First-principles data

The Na–N complex (Na_Zn–N_O) in wurtzite zinc oxide (charge -1, spin 1/2, about C3v symmetry, nucleus: Zn with 1 N at 1.93 Å and 3 O at 1.98 to 2.01 Å, 1.93 Å from the atom with the most spin, mean of 3 alike) was studied in PBEsol on HSE06 geometries, where its CQ(⁶⁷Zn) equals -16.0 MHz and its site spin magnetisation (Voronoi-cell integration) equals 0.020 electrons.
Within r²SCAN on HSE06 geometries, the Zn–W complex (Zn_Ga–W_In) in monoclinic InGaZnO4 (IGZO) (space group P2/m) (Ga and Zn ordered in rows, charge +1, spin 1/2, on the In site with 6 O at a mean 2.19 Å, about C1 symmetry, nucleus: Zn with 4 O at 1.96 to 2.04 Å, 3.61 Å from the atom with the most spin) is found to have a CQ(⁶⁷Zn) of 8.40 MHz and a site spin magnetisation (Voronoi-cell integration) of 0.002 electrons.
The Zn–S complex (Zn_Al–S_N) in 2H-aluminum nitride (charge +1, spin 1/2, about Cs symmetry, nucleus: Zn with 3 N at 1.91 to 2.14 Å and 1 S at 2.23 Å, part of the defect, 2.14 Å from the atom with the most spin) was studied in r²SCAN on HSE06 geometries (remark: the sign means little, as η is near 1), where its CQ(⁶⁷Zn) equals -40.8 MHz.
Zn on Ga's site next to Zn on Ga's site in zinc-blende GaP (space group F-43m) (charge -1, spin 1/2, about C2v symmetry, nucleus: Zn with 4 P at 2.35 to 2.39 Å, part of the defect, 2.39 Å from the atom with the most spin, mean of 2 alike) was studied in DD-PBE0 on HSE06 geometries (remark: probably depends on the cell's size), where its CQ(⁶⁷Zn) equals 9.62 MHz and its site spin magnetisation (Voronoi-cell integration) equals 0.031 electrons.
Within HSE06, the F–Zn complex (F_i–Zn_Ga) in hexagonal gallium nitride (charge -1, spin 1/2, about Cs symmetry, nucleus: Zn with 3 N at 1.95 to 2.02 Å and 1 F at 1.96 Å, part of the defect, 2.91 Å from the atom with the most spin) is found to have a CQ(⁶⁷Zn) of 50.7 MHz, an EFG asymmetry parameter η of 0.15, a site spin magnetisation (Voronoi-cell integration) of 0.003 electrons, a s-projected spin magnetization within the atom's PAW sphere of -0.001 electrons, a p-orbital spin population in the atom's PAW sphere of -0.001 electrons and a d contribution to the site's PAW-sphere spin magnetisation of 0.002 electrons.